{"compound": "interstitial hydrogen near the interface between SiO₂ and Ge(001)", "system": "1.0 Å from interface 2 in a-SiO₂, bonded to 1 O for q = +1 and to 1 Ge for q = -1", "method": "r²SCAN", "remark": "one site in one model; one charge is only metastable; its rebonding leaves an atom further out short of a bond; its depth differs with its charge; the same calculation in HSE06 missed its lab check", "E_t − E_v (+1/-1), Ge [eV]": 0.32}
{"compound": "V_O + 2H defect close to the HfO₂/Ge(001) interface", "system": "0.4 Å deep in a-HfO₂ from interface 1 (top (001) surface of Ge)", "method": "HSE06", "remark": "one site in one model; one charge is only metastable; the passivant doesn't stay bonded at the defect; includes a wider rearrangement of the stack; this method missed its lab check", "E_t − E_v (+2/+1), Ge [eV]": 1.04}
{"compound": "a regular Ge-Ge bond with added O near the interface of GeO2 on Ge(001)", "system": "1.1 Å into the Ge from interface 1", "method": "TASK", "remark": "one site in one model; one charge is only metastable; the same calculation in HSE06 missed its lab check", "E_t − E_v (0/-2), Ge [eV]": 1.28}
{"compound": "O vacancy complexed with added fluorine near the interface of an Al₂O₃ film with its Ge(001) substrate", "system": "0.4 Å deep in a-Al₂O₃ from interface 1 (top (001) surface of Ge)", "method": "TASK", "remark": "one site in one model; a metastable level in HSE06; includes a wider rearrangement of the stack; its depth differs with its charge; the same calculation in HSE06 missed its lab check", "E_t − E_v (0/-1), Ge [eV]": 0.24}